Calculated properties

[DD-PBE0 on HSE06 geometries] ferroelectric orthorhombic hafnium oxide, hydrogen at an interstitial site, charge state 0, total spin 1/2, approximate point group C1 (remark: this charge is never the stable one; the electron may be partly the host's own): total spin-up minus spin-down population of the H atoms = 0.28 electrons, total spin-up minus spin-down population of the Hf atoms = 0.39 electrons, total spin-up minus spin-down population of the O atoms = 0.33 electrons
[hybrid DFT (HSE06)] hexagonal lanthanum oxide [P3̄m1], hydrogen–hydrogen complex (Hᵢ–Hᵢ), charge state -1, total spin 1/2, approximate point group C2 (remark: this charge is never the stable one): total spin-up minus spin-down population of the H atoms = 0.66 electrons, total spin-up minus spin-down population of the La atoms = 0.00 electrons, total spin-up minus spin-down population of the O atoms = 0.34 electrons
[r2SCAN on HSE06 geometries] sinoite (disilicon dinitride oxide), oxygen–hydrogen complex (O_N–Hᵢ), charge state +1, total spin 1/2, approximate point group C1 (remark: this charge is never the stable one): total spin-up minus spin-down population of the H atoms = 0.83 electrons, total spin-up minus spin-down population of the N atoms = 0.10 electrons, total spin-up minus spin-down population of the O atoms = 0.07 electrons, total spin-up minus spin-down population of the Si atoms = 0.00 electrons
[PBEsol on HSE06 geometries] rutile tin dioxide [P4₂/mnm], vacancy–hydrogen complex (Vac_Sn–Hᵢ), charge state -2, total spin 1/2, approximate point group C1: total spin-up minus spin-down population of the H atoms = 0.00 electrons, total spin-up minus spin-down population of the O atoms = 1.02 electrons, total spin-up minus spin-down population of the Sn atoms = -0.02 electrons
[PBEsol on HSE06 geometries] α-quartz silica [P3₂21], hafnium–hydrogen complex (Hf_Si–Hᵢ), charge state 0, total spin 1/2, approximate point group C1 (remark: this charge is never the stable one): total spin-up minus spin-down population of the H atoms = 0.76 electrons, total spin-up minus spin-down population of the Hf atoms = 0.01 electrons, total spin-up minus spin-down population of the O atoms = 0.21 electrons, total spin-up minus spin-down population of the Si atoms = 0.01 electrons
[DD-PBE0 on HSE06 geometries] beta-silicon nitride, hydrogen–hydrogen complex (Hᵢ–Hᵢ), Q = -1, S = 1/2, point group ~Cs (remark: this charge is never the stable one): total spin-up minus spin-down population of the H atoms = 0.00 electrons, total spin-up minus spin-down population of the N atoms = 0.36 electrons, total spin-up minus spin-down population of the Si atoms = 0.64 electrons
[hybrid DFT (HSE06)] rutile titanium dioxide, hydrogen–hydrogen complex (Hᵢ–Hᵢ), charge state +1, total spin 1/2, approximate point group C1 (remark: this charge is never the stable one): total spin-up minus spin-down population of the H atoms = 0.00 electrons, total spin-up minus spin-down population of the O atoms = 0.05 electrons, total spin-up minus spin-down population of the Ti atoms = 0.95 electrons
[hybrid DFT (HSE06)] cubic indium oxide, hydrogen–oxygen complex (Hᵢ–Oᵢ), charge state 0, total spin 1/2, approximate point group C1 (remark: this charge is never the stable one): total spin-up minus spin-down population of the H atoms = 0.00 electrons, total spin-up minus spin-down population of the In atoms = -0.02 electrons, total spin-up minus spin-down population of the O atoms = 1.02 electrons
[PBEsol on HSE06 geometries] diamond cubic silicon [Fd3̄m], tin–hydrogen complex (Sn_Si–Hᵢ), spin-1/2 defect with charge 0 in a roughly C_3v configuration (remark: this charge is never the stable one; sensitive to the k-mesh): total spin-up minus spin-down population of the H atoms = 0.04 electrons, total spin-up minus spin-down population of the Si atoms = 0.80 electrons, total spin-up minus spin-down population of the Sn atoms = 0.17 electrons
[hybrid DFT (HSE06)] baddeleyite (zirconia), nitrogen–hydrogen complex (N_O–Hᵢ), charge state +1, total spin 1/2, O site with CN = 3 (avg. O–Zr 2.09 Å), point group ≈ C1 (remark: this charge is never the stable one): total spin-up minus spin-down population of the H atoms = 0.04 electrons, total spin-up minus spin-down population of the N atoms = 0.75 electrons, total spin-up minus spin-down population of the O atoms = 0.21 electrons, total spin-up minus spin-down population of the Zr atoms = 0.00 electrons
[PBEsol on HSE06 geometries] wurtzite zinc oxide, vacancy–hydrogen complex (Vac_Zn–Hᵢ), charge state 0, total spin 1/2, approximate point group C1: total spin-up minus spin-down population of the H atoms = 0.00 electrons, total spin-up minus spin-down population of the O atoms = 0.85 electrons, total spin-up minus spin-down population of the Zn atoms = 0.15 electrons
[r2SCAN on HSE06 geometries] HfSiO4 [I41/amd], interstitial H next to interstitial H, charge -1, spin 1/2, about C2 symmetry (remark: this charge is never the stable one): total spin-up minus spin-down population of the H atoms = 0.64 electrons, total spin-up minus spin-down population of the Hf atoms = 0.02 electrons, total spin-up minus spin-down population of the O atoms = 0.27 electrons, total spin-up minus spin-down population of the Si atoms = 0.06 electrons